TcI3 [Pmmn], scheme: MBD-FI, parts: chains; HSE06+MBD-FI (on r2SCAN+rVV10's structures); inter-chain binding energy per unit length from HSE06+MBD-FI 139 meV/Å